Computed values

| Compound | Space group | Theory | Mean atomic volume [A^3/atom] |
|---|---|---|---|
| MgBeB6 | Imma | r2SCAN+rVV10 | 8.5 |
| Ag₂GeTe₂S | Cmc2₁ | r2SCAN+rVV10 | 27.4 |
| silver palladium iridium sulfide Ag₁₅Pd₂Ir₁₅S₃₂ | Pm | r2SCANh | 19.5 |
| zirconium tin nitride Zr₇Sn₂N₆ | P3̄m1 | r²SCAN | 14.8 |
| AlCs₉Te₂F₈ | P3̄m1 | HSE06 | 30.6 |
| Ru-Pt-Al compound Ru₃PtAl₄ | Pmmm | r²SCAN | 13.4 |
| barium calcium hydride Ba₂CaH₆ | Cmce | r²SCAN | 18.9 |
| hafnium aluminum carbide HfAl₈C₇ | R3̄m | r²SCAN | 11.6 |
| ScCuSrBaO₃Te | P4/nmm | HSE06+D3 | 17.2 |
| Sn₃HgAg₇GdTe₄Se₈ | P1 | r2SCAN+rVV10 | 28.7 |
| SrAgCuSiSe4 | I-4 | HSE06 | 24.2 |
| AlZnON | P4₁ | r²SCAN | 11.6 |